LiLaAg₂P₂ (lithium lanthanum silver phosphide) (P-3m1, trigonal) was studied in r2SCAN, where its theoretical band gap equals 0.3 eV.

A (100) slab of BaGaAl intermetallic (P4/nmm, tetragonal) (t_film = 6.7 Å) was studied in HSE06, where its theoretical band gap equals 0.0 eV.

A (010) slab of ZrTi₄Mn intermetallic (C2/m, monoclinic) (t_film = 8.9 Å) was studied in r2SCAN, where its theoretical band gap equals 0.0 eV.

Within PBEsol, W₆Mo₃Cr₃C₇N₅ (P1, triclinic) is found to have a theoretical band gap of 0.0 eV.

A (110) slab of FeB-type ZrGe (t_film = 3.4 Å) was studied in HSE06, where its theoretical band gap equals 0.0 eV. Experimentally, bulk ZrGe (Pnma) has a band gap of 0 eV (metallic, no gap).

Within HSE06, ordered In₀.₂Ga₀.₈As (I-4m2, tetragonal) is found to have a theoretical band gap of 1.0 eV. Measurements on In0.2Ga0.8As (alloy, F-43m) find a band gap of 1.13 eV (film, 300 K, direct; epitaxial single crystal on (100) GaAs, n = 1e17-1e18 cm-3, electroreflectance).

Within r2SCAN, UB2C (Pmma) is found to have a theoretical band gap of 0.0 eV. In experiments on UB2C (β, rhombohedral, R-3m), the band gap is 0 eV (a metal, no gap).

Pd3Zn2O8 (C2/m) was studied in rMS-RPBEl, where its theoretical band gap equals 1.4 eV.

The (010) surface of BaSi (Pnma) (6.1 Å film) was studied in MVS, where its theoretical band gap equals 0.0 eV.

Within r2SCAN+SOC, a (11-20) slab of SrHfP₂ (strontium hafnium phosphide) (R3m, rhombohedral) (t_film = 5.7 Å) is found to have a theoretical band gap of 0.3 eV.

Within BEEF-vdW, a (11-20) slab of BaSbAsO₆ (P312, trigonal) (t_film = 10.3 Å) is found to have a theoretical band gap of 2.6 eV.

Nb₈Pt intermetallic (I4/mmm, tetragonal) was studied in HSEsol, where its theoretical band gap equals 0.0 eV.